First-principles data

| Formula | Space group | Case | Method | Remark | Result | observed |
|---|---|---|---|---|---|---|
| sodium tetrafluoroferrate | P21/c | - | PBE+U | - | magnetization M 0.00 Bohr magnetons per atom | - |
| NaLiSc2Te4 | P4/mmm | - | PET-OMAD-S (machine-learned potential) | - | modulus of rigidity (Hill average) 28.26 GPa; Young's modulus E in the Hill approximation 71.33 GPa; elastic constant C11 103.5 GPa; elastic constant C12 15.45 GPa; elastic constant C13 19.31 GPa; elastic constant C33 139.0 GPa | - |
| gallium oxide | R-3 | uniaxially strained by -2.4% along [0001] | PBE0@PBE | doubtful: the k-points may have missed a band edge, or a crossing of bands | calculated band gap 5.23 eV | unstrained Ga2O3 (C2/m): band gap = 4.8 eV (approximate) |
| B1 aluminum nitride | - | - | HSE06 | - | calculated band gap 5.81 eV | AlN (phase not stated): band gap = 6.09 eV (10 K, strain-free) |
| TaVO5 | I4mm | at 6 GPa | PBEsol | - | calculated Eg^dir 0.173 eV | - |
| InAl3N4 | Pm | +1.5% biaxial strain in the (001) plane | PET-OMat-S (machine-learned potential) | - | V/N 12.1 Å3/atom | - |
| Li2MnNbO4 | Imma | -0.75% biaxial strain in the (010) plane | PBE | - | magnetization M 0.59 Bohr magnetons per atom | - |
| La2LuAlO6 | R-3 | ε_biax = -2.25% in the (0001) plane, all other strains zero | PBE | - | E(ε) − E(0) 17.52 meV atom⁻¹; mean biaxial stress (tension positive) -9.828 GPa | - |
| Pd3Ru3GeSi2 | P-6 | - | PBE | - | magnetization M 0.08 Bohr magnetons per atom | - |
| Cr2BiBr2I | Pmm2 | - | r2SCAN+rVV10 | doubtful: it includes the strain energy of another functional's geometry | formation enthalpy -0.64 eV/atom | - |
| Zn5HgS6 | P3m1 | - | LDA | without LO-TO splitting | top zone-centre optical mode 354 cm^-1 | - |
| WCu | P4/nmm | -0.8% biaxial strain in the (100) plane | PBEsol | - | c 5.451 Å; crystal density 14.91 g/cm^3; average distance from each atom to its closest neighbor 2.564 Å; minimum first-shell distance around W 2.614 Å; longest W bond length in the first coordination shell 3.208 Å; εzz (z normal to the (100) plane) 0.959 % | - |